{"compound": "clean Pt(111)", "system": "surface Pt atom (bonded to 9 Pt, and to C of the adsorbate; 0.1 Å above the adsorbate-free surface's top heavy atom; one of 3 alike) beside the adsorbed product of the step Ru(dmbd)(CO)3 → Ru(dmbd)(CO)2* + CO* (dmbd = 2,3-dimethylbutadiene), coverage 0.94 per nm²", "method": "RPBE ΔSCF on r²SCAN+rVV10 geometries", "remark": "its lab check passed, but had no case like this; the program warned about the relaxation's electronic state; the product may have lower forms", "Pt 4f7/2 core-level binding energy relative to E_F (calibrated against one experimental peak) [eV]": 71.18, "Pt 4f7/2 CLS relative to the substrate component [eV]": 0.12}